- low-density a-InGaZnO₄ (ρ = 5.53 g/cm³), O atom (bonded to 2 In and 1 Zn; 3.39 Å from the defect) at an O vacancy holding one H (charge +1; as H on metal; the missing O was bonded to 1 Ga and 3 Zn; nearest metals Ga at 1.9 Å, Zn at 2.1 Å, Zn at 2.7 Å, Zn at 3.3 Å and Zn at 3.4 Å): HSE06 on r2SCAN geometries (remark: such values missed their lab check; a learned potential made the glass) ¹⁷O QCC (C_Q) 4.72 MHz